formula	space group	functional	refractive index at 589 nm (along a)	refractive index at 589 nm (along b)	refractive index at 589 nm (along c)
Tl2UF6	Immm	r2SCAN+U shifted to the HSE06 gap	1.71	1.72	1.73